Computed values

With r2SCAN+rVV10, we obtain for the reaction Ru(C5H5)* + H2 → RuH(C5H5)* + H* (with that H on an atom that held the fragment) on TiN(111), with a full layer of O in the places of the next N, and H on one O in three, carrying the product of O-H* + RuCp2 → O-Ru(C5H5)* + CpH (0.93 nm² cell) (remark: not checked against measurements) an activation barrier (from the adsorbed state) of 0.67 eV, a transition-state energy (relative to the separated reactants) of 0.56 eV and a reaction energy (from the separated reactants to the adsorbed products) of 0.41 eV.